Simulation summary

Task: estimate the CAM-B3LYP result for InGaAl6As6BiSb (Cm, no. 8) (remark: doubtful: it includes the strain energy of another functional's geometry).
Answer: ΔH_mix relative to In2Al6As6BiSb (Cm) and Ga2Al6As6BiSb (Cm) -2.126 meV/atom